Computed values

thortveitite (scandium pyrosilicate) (space group C2/m, no. 12) was studied in HSE06 with spin-orbit coupling where it matters, at 300 K, where its density-of-states mass of the holes in HSE06 equals 5.51 mₑ.
Within r2SCAN, BePd6Ca2 (space group Fm-3m, no. 225) is found to have a shear modulus of 34 GPa and a Young's modulus of 91 GPa.
thallous sulfide (space group R-3m, no. 166) (temperature: 300) was studied in Boltzmann equation in PET-MAD, on a structure that the potential relaxed and DFT didn't, where its mean width of the phonons, as a share of their frequency, at 300 K by the Boltzmann equation in a learned potential equals 8.36 %.
TaMn3O8 (space group Immm, no. 71) was studied in HSE06, where its calculated band gap equals 1.35 eV.
Within HSE06, Sc4Zr3O12 (space group P-1) is found to have a calculated band gap of 5.82 eV.
Pd6Ca2C (space group Fm-3m, no. 225) was studied in r2SCAN, where its volume equals 15.7 Å³ per atom.
Within Ziman's formula (on r2SCAN's electron-phonon coupling, with PBEsol's spin-orbit correction), Ir2Ta (space group I41/amd, no. 141) (spin-orbit: if heavy) is found to have a rise of the phonon-limited resistivity with temperature at 300 K in r2SCAN, with any correction for spin-orbit coupling of 0.357 % per K.
Ta6O (space group C2/c, no. 15) was studied in r2SCAN, where its volume equals 16.3 Å³ per atom.
SnRuFeZr (space group F-43m, no. 216) was studied in r2SCAN+rVV10, where its bulk modulus equals 169 GPa.
Within HSE06, Ga2AuCuTe4 (space group I-4, no. 82) is found to have a calculated least direct gap of 0.84 eV.
Within r2SCAN, Cs2TiSnW2O16As2 (space group P1, no. 1) is found to have a bulk modulus of 27 GPa.
Within r2SCAN+D4, W3B2C (space group Cmcm, no. 63) is found to have a shear modulus of 119 GPa and a Young's modulus of 319 GPa.